Calculated properties

With HSE06 at r²SCAN's lattice, we obtain for C replacing B (CB) in cubic BN in F4̄3m (charge -1, Cs symmetry) an average distance between the defect C atom and 3 neighboring N atoms of 1.479 Å.